Computed values

* N₂H₄ adsorbed at Ru(0001) with 1.3 nm⁻² of pre-adsorbed chd, 1.59 nm² cell, chd: 1,3-cyclohexadiene: rev-vdW-DF2 (remark: this method missed its lab check on clean surfaces; the search may have missed a lower arrangement of the layer; the clean surface's cell may differ in width) ΔE_ads relative to the clean surface (positive = weaker adsorption) 0.37 eV